Calculated properties

Calculations on an isolated pair of neutral Ga and Sr atoms (lowest electronic state found, spin-unrestricted) with scalar-relativistic Hartree-Fock (remark: unlike r2SCAN's) yield a net number of unpaired spins (0.5 Å apart) of 3, a net number of unpaired spins (0.6 Å apart) of 5, a net number of unpaired spins (0.9 Å apart) of 3, a net number of unpaired spins (1.2 Å apart) of 3, a net number of unpaired spins (1.3 Å apart) of 3 and a net number of unpaired spins (1.4 Å apart) of 3.
With r²SCAN+rVV10, we obtain for a single Mo adatom on two layers of pseudomorphic Pd on Mo(110) (remark: not checked against measurements; a lower route may have been missed; a lower site may have been missed; the adatom is metastable, as it's lower once it enters or rearranges the surface; it may sink or react before it hops; the adatom is partly embedded, or the surface buckles under it; probably depends on the cell's size; the added element's arrangement is assumed) a barrier for exchange with a surface atom of 0.362 eV.
Calculations on the gas-phase ligand exchange Ir(hfac)(CO)2 + AlH3 → IrH(CO)2 + AlH2(hfac) (hfac: hexafluoroacetylacetonate) with ωB97M-V//ωB97X-D3(BJ) (remark: not checked against measurements) yield a transition-state enthalpy at 298 K (relative to the separated reactants, singlet path, step 1 of 2) of -26.8 kJ/mol.
With ωB97M-V//ωB97X-D3(BJ), we obtain for the gas-phase dissociation CoI3⁺ (rearranged) → CoI2⁺ + I (remark: not checked against measurements; includes a large, rough spin-orbit shift; a ground state's spin is unsure) a dissociation energy at 0 K of 1.84 eV.
Calculations on an O atom (bonded to 2 In and 2 Zn; 3.28 Å from the defect) at an O vacancy (charge 0; the missing O was bonded to 1 In and 3 Zn; nearest metals Zn at 1.7 Å, Zn at 1.9 Å, In at 2.2 Å, Zn at 2.4 Å and Zn at 3.1 Å) in amorphous In-Zn oxide (In:Zn = 1:3) with LAK on r²SCAN geometries (remark: such values missed their lab check; a learned potential made the glass; it may ionize in a larger cell) yield a quadrupole coupling C_Q of ¹⁷O of 2.15 MHz.
With r²SCAN, we obtain for an unsupported (100) film with a thickness of 1.91 nm, made of titanium nitride (TiN) in #225 (9 atomic layers) a density of states at the Fermi level of 0.384 states/(eV atom).
Calculations on the product complex of the gas-phase ligand exchange WF6 + AlCl3 → WClF5 + AlCl2F (singlet) with r²SCAN-D4//ωB97X-D3(BJ) (remark: not checked against measurements) yield an enthalpy at 298 K relative to the separated reactants of -52.2 kJ/mol.
Calculations on the point defect Co_i in monoclinic hafnium oxide in #14 (charge +2, spin 1/2, about Ci symmetry, nucleus: Hf with 7 O at 2.05 to 2.23 Å and 1 Co at 2.53 Å, 2.53 Å from the atom with the most spin, mean of 2 alike) with PBEsol on HSE06 geometries (remark: hardly checked against measurements for such a metal; the isotropic part lacks core polarization) yield an isotropic ¹⁷⁷Hf hyperfine coupling a of -1.57 MHz and an axial ¹⁷⁷Hf hyperfine coupling b (A∥ = a + 2b) of 0.32 MHz.
With rev-vdW-DF2 with HSE06 band edges, we obtain for the point defect C_Cd in cubic cadmium sulfide in #216 (with the pure elements as reservoirs) (remark: not checked against measurements) a formation energy with Fermi level in mid gap of 5.21 eV and a most stable charge with Fermi level in mid gap of 2 e.
Calculations on Al/Ir-terminated IrAl(110) with one Al atom 2.2 Å below the surface replaced by Cu with rev-vdW-DF2 yield a height of Cu above the clean surface's top atoms of -2.30 Å, a displacement of Cu from the lattice site of 0.06 Å, a distance from Cu to the nearest Ir of 2.54 Å, a distance from Cu to the nearest Al of 2.95 Å, a Bader charge of Cu of 0.25 e and a largest displacement of a host atom of 0.07 Å.
With rev-vdW-DF2, we obtain for the elementary step SiH3OC(CH3)(CHC(CH3)(O))* → acac* + SiH3* over the Co/Si-terminated CoSi(100) slab (acac: acetylacetonate) (remark: this method missed its lab check; it probably has a faster way to split) an energy of the transition state relative to the gas-phase reactant of -1.82 eV.
With BEEF-vdW on rev-vdW-DF2 geometries, we obtain for an ordered monolayer of the sulfonic acid C4H10O3S (R-SO3H → RSO3* + ½ H2, R = butyl) on clean Co(0001) (3.81 molecules per nm², 1 per cell) (remark: this kind of calculation missed its lab check; such changes were mostly too negative) a change in work function on coating of -0.36 eV.
Calculations on a freestanding (111)-oriented nonpolar Pbcn ZrO2 thin film with a thickness of 5 cation layers (indexed on a 5.0 × 5.6 × 5.2 Å cell, with 4 H2O taken up on each face per 48 Å² cell) with r²SCAN+rVV10 (remark: not checked against measurements; the Pbcn crystal isn't quite a minimum) yield a mean bond length in cation layer 1 (counted from the surface, mean of both faces) of 2.094 Å, a mean bond length in cation layer 2 (counted from the surface, mean of both faces) of 2.096 Å and a mean bond length in cation layer 3 (counted from the surface, mean of both faces) of 2.097 Å.
With HSE06 on r²SCAN geometries, we obtain for an O atom (bonded to 3 Ga; 2.85 Å from the defect) at an O vacancy holding two H (charge 0; as two H on metals; the missing O was bonded to 3 Ga; nearest metals Ga at 1.6 Å, Ga at 2.0 Å, Ga at 2.1 Å, Ga at 3.5 Å and Ga at 3.5 Å) in gallium zinc oxide (amorphous, 5 Ga per 1 Zn) (remark: such values missed their lab check; a learned potential made the glass) a quadrupole coupling C_Q of ¹⁷O of 5.47 MHz.
Calculations on gaseous CF3CF=CHF (name: (Z)-1,2,3,3,3-pentafluoropropene) with PBE0-D3(BJ)//ωB97X-D3(BJ) (remark: this method's mean absolute error is over its lab check's limit; the ion is twisted about the double bond; the ion is at best metastable) yield an adiabatic electron affinity of -0.01 eV.
With HISS + transition-state theory with a kT/h prefactor, we obtain for a Si dangling bond back-bonded to three C atoms near the SiO2/4H-SiC(11-20) interface (0.8 Å into the 4H-SiC from interface 2, total charge 0, reaction: Si-H → bare Si + H in a nearby bond) (remark: one path at one site in one model; the bonds that change differ from those named; an end point may not be fully relaxed; a higher saddle may be missing; more than one step, with one saddle converged; the same calculation in HSE06 missed its lab check) a log10 of the zero-point-corrected forward rate per second (at 125 °C) of -43.3 and a log10 of the zero-point-corrected forward rate per second (at 400 °C) of -20.1.
With r²SCAN, we obtain for an O atom (bonded to 2 In and 2 Zn; 3.30 Å from the defect) (the lower in coupling of 2 such) at interstitial H (charge -1; as a hydroxyl; nearest metals In at 2.3 Å, In at 2.7 Å, Zn at 2.8 Å, In at 2.8 Å and Zn at 3.0 Å) in indium zinc oxide (amorphous, 1 In per 1 Zn) (remark: such values missed their lab check; a learned potential made the glass; it may ionize in a larger cell; metals trap two of the electrons, and in HSE06 such forms are almost never as stable as charge +1; includes a lasting rearrangement of the glass) a quadrupole coupling C_Q of ¹⁷O of -1.62 MHz and a field-gradient asymmetry η of 0.74.
Calculations on the gas-phase reaction Y(OtBu)3 + H2O → Y(OH)(OtBu)2 + tBuOH with ωB97M-V//PBE0-D3(BJ) (remark: not checked against measurements; the saddle lies below the separated products; the reactants first form a complex; the barrier from the reactants' complex may be much higher) yield an activation enthalpy at 298 K (one step, from separated reactants) of -81.6 kJ/mol, a Gibbs energy of activation at 298 K and 1 bar (one step, from separated reactants) of -30 kJ/mol, a Gibbs energy of activation at 500 K and 1 bar (one step, from separated reactants) of 7 kJ/mol and a Gibbs energy of activation at 700 K and 1 bar (one step, from separated reactants) of 42 kJ/mol.
With rev-vdW-DF2, we obtain for P in place of one Ta atom 0.9 Å below the N-terminated ε-TaN(10-11) surface (P relaxes off the site) (remark: this method missed its lab check on pure metals; metastable, as a structure with a displaced host atom lies lower) a substitution energy (P taken from gaseous PH3 minus 3/2 H2, Ta returned to solid Ta) of 2.03 eV and a segregation energy (from the like site 3.3 Å deep, negative if this site is favored) of -1.77 eV.
With r²SCAN + SOC + Boltzmann transport with a constant mean free path, we obtain for CaAu2Ge2 in #139 (r2SCAN structure) (remark: the same calculation in r2SCAN missed its lab check) an ordinary weak-field Hall coefficient at 295 K (negative if electron-like) (field along a) of 1.62 ×10⁻¹⁰ m³/C, an ordinary weak-field Hall coefficient at 295 K (negative if electron-like) (field along c) of -0.894 ×10⁻¹⁰ m³/C and an ordinary weak-field Hall coefficient at 295 K (negative if electron-like) (averaged over directions) of 0.784 ×10⁻¹⁰ m³/C.
With HSE06, we obtain for O vacancy in amorphous In–Ga–Zn–O with a cation ratio In:Ga:Zn of 2:1:2 (161-atom sample no. 1, Fermi level at the conduction band minimum, against ½O2) (remark: a learned potential made the glass; not checked against measurements) a formation energy at the most stable site (charge +2) of 1.72 eV and a formation energy at the most stable site (charge 0) of 2.65 eV.
Calculations on the point defect B_i in 4H-silicon carbide (in the lowest form on its migration path) with PBEsol (remark: a rival form or path lies close; not checked against measurements) yield a relaxation volume (charge +3, Fermi level at the valence band top) of 2.1 Å³ and a relaxation volume (charge +3, Fermi level at the conduction band bottom) of 2.6 Å³.
Calculations on W adatom on a free-standing 1H-MoS2 monolayer with two neighbouring V_S2 column vacancies, top and bottom S missing in each with r²SCAN+rVV10 (remark: this method missed its lab check) yield a binding energy (at its deepest site, against the free atom, positive if bound) of 6.55 eV, an energy relative to the free atom (at the transition state for passing through) of -4.46 eV, an energy relative to bulk W (at its deepest site) of 1.81 eV, an energy relative to bulk W (at the transition state for passing through) of 3.90 eV, an energy relative to an adatom on the pristine sheet (at its deepest site) of -4.62 eV and an energy relative to an adatom on the pristine sheet (at the transition state for passing through) of -2.53 eV.
With PBEsol ΔSCF on r²SCAN+rVV10 geometries, we obtain for a C atom (in CH3Ga; bonded to 3 H and Ga) of reacted GaMe3 (split into CH3Ga (on Rh) and 2 × CH3 (on Rh)) on clean Rh(111) (coverage 1.01 per nm²) (remark: not checked against measurements; other products may be lower) a core-level C 1s binding-energy shift (relative to C bonded to 3 H and Ga in gaseous GaMe3, after adding the adsorbate-free surface's work function) of -0.55 eV.
Calculations on the Rh-C pair (Rh on Cu's site and interstitial C) in Cu in Fm-3m (108-site supercell) with r²SCAN (remark: not checked against measurements) yield a binding energy (of the most stable configuration found, positive if they attract) of 0.514 eV.
With r²SCAN+rVV10//rev-vdW-DF2, we obtain for adsorbed B atom on Ir(111) (remark: the same calculation in rev-vdW-DF2 missed its lab check) a formation energy (against BH3(g) and H2(g)) of -1.64 eV.
With r²SCAN-D4//ωB97X-D3(BJ), we obtain for gaseous MoO(OH) (name: hydroxooxomolybdenum) (remark: the doublet is spin-contaminated, so the true gap may differ much) an electronic energy of the doublet relative to the quartet of 0.52 eV.
With r²SCAN-D4//ωB97X-D3(BJ), we obtain for the gas-phase dissociative electron attachment e⁻ + SiCl(NMe2)2 → SiCl(NMe2) + NMe2⁻ (remark: not checked against measurements) a thermochemical threshold energy at 0 K of 1.57 eV.
With HSE06 on r²SCAN geometries, we obtain for an O atom (bonded to 1 In and 3 Ga; 3.07 Å from the defect) at interstitial H (charge +1; as a hydroxyl; nearest metals Ga at 2.4 Å, Ga at 2.4 Å, Ga at 2.7 Å, Ga at 2.8 Å and Ga at 3.0 Å) in indium gallium oxide (amorphous, 1 In per 2 Ga) (remark: such values missed their lab check; a learned potential made the glass; includes a lasting rearrangement of the glass) a quadrupole coupling C_Q of ¹⁷O of 3.82 MHz.
Calculations on the reaction Ti-O + H2 → Ti-H + H-O of one molecule with one Ti-O bond in amorphous phase of TiO2 (at one 1.92 Å bond picked as typical, with the attacked Ti bonded to 6 O, and the leaving O to 3 Ti at angles of 97° and 155° to the bond) with rev-vdW-DF2 on r²SCAN+rVV10 geometries (remark: barely checked against measurements; a learned potential made the glass; other bonds change too; probably about 0.2 eV too low, to judge by coupled cluster on molecules; the search is unsure in glasses with a metal; reducing the cations instead may be far more favourable; the attacked bond doesn't fully break) yield a transition-state energy (relative to the free gas and the empty glass) of 2.17 eV and an activation barrier (from the molecule's lowest state beside the bond) of 1.47 eV.
With transition-state theory on optB88-vdW//r²SCAN+rVV10, we obtain for the reaction H2 → H* + H* (with one H going to the surface's N) on bare tetragonal W2N(001), of the β-Mo2N type (1.46 nm² cell, gas at 10 Pa) (remark: r2SCAN+rVV10 missed its lab check on barriers; its electronic state is in doubt; the adsorbed molecule has a nearly broken bond; the product can fall back, so it assumes a further step that takes 1 s; the slab has a lower form; with estimated vibrations) a log10 of the net rate per site in s⁻¹, ignoring competing reactions (150 °C) of -8.0, a log10 of the net rate per site in s⁻¹, ignoring competing reactions (250 °C) of -8.5, a log10 of the net rate per site in s⁻¹, ignoring competing reactions (350 °C) of -8.8 and a log10 of the net rate per site in s⁻¹, ignoring competing reactions (450 °C) of -9.0.
With PBE0-D3(BJ)//ωB97X-D3(BJ), we obtain for gaseous MnCp2 (remark: a ground state's spin is unsure) an energy of the doublet relative to the sextet of 40.4 kJ/mol.